compound & system & method & remark & E$_{surf}$ (mean of both faces, relative to the crystal and free NH3 and H2O at 0 K) [J/m2] & ΔE vs. bulk m-phase (P21/c) and free NH$_{3}$ and H$_{2}$O at 0 K [meV per cation] & energy of reaction of the bare film with NH$_{3}$ to release H$_{2}$O, per O replaced by NH (exothermic if negative) [eV] \\
\hline
unsupported (110) nanosheet comprising 8 cationic layers of m-HfO$_{2}$ (P21/c) & 3 substitutional (NH)_O per 38 Å² of each surface & PBEsol on r²SCAN+rVV10 geometries & not checked against measurements & 2.86 & 846.3 & 1.051 \\